We ran DFT-r2SCAN on tetragonal Na₂PtH₂ (space group I4/mmm, tetragonal) and found that its density is 5.69 g/cm³, its energy above competing phases is 1 meV/atom, its cohesive energy is 2.88 eV/atom and its states at Fermi level is 0.05 per eV per atom.
We ran DFT-r2SCAN on hexagonal Zr₅Bi₃Se (space group P6₃/mcm, hexagonal) (spin polarization neglected) and found that its density is 9.44 g/cm³, its cohesive energy is 4.87 eV/atom and its states at Fermi level is 0.564 per eV per atom.
In the lab, BiCl3 (Pna21) shows a density of 4.75 g/cm³ (printed as specific gravity). When monoclinic bismuth chloride (BiCl₃) (space group P2₁/c, monoclinic) is calculated with r²SCAN+D4, the density is 5.00 g/cm³ and the energy above competing phases is -263 meV/atom.
We ran DFT-r2SCAN on orthorhombic Cs₂HgTa₂O₇ (space group Imm2, orthorhombic) and found that its density is 7.98 g/cm³, its energy above competing phases is 122 meV/atom and its cohesive energy is 5.46 eV/atom.
When cubic Ti₆ZnGe (space group Pm3̄, cubic) is calculated with DFT-r2SCAN, the density is 5.53 g/cm³, the energy above competing phases is 37 meV/atom, the cohesive energy is 4.46 eV/atom and the states at Fermi level is 0.91 per eV per atom.
We ran DFT-r2SCAN on cubic lithium orthovanadate (Li₃VO₄) (space group P4̄3m, cubic) and found that its density is 1.71 g/cm³, its energy above competing phases is 250 meV/atom and its cohesive energy is 4.90 eV/atom.
When FeSbO4 (rutile, P42/mnm) is measured, the density is 6 g/cm³ (powder). When FeSbO4 (space group Pnc2) is calculated with r²SCAN+U, the density is 6.13 g/cm³ and the energy above competing phases is 10 meV/atom.
As measured, ZrCo6Ge6 (P6/mmm) has a density of 8.45 g/cm³. We ran DFT-r2SCAN on ZrCo6Ge6 (space group P6/mmm) and found that its density is 8.72 g/cm³, its energy above competing phases is 59 meV/atom, its cohesive energy is 4.59 eV/atom and its states at Fermi level is 0.52 per eV per atom.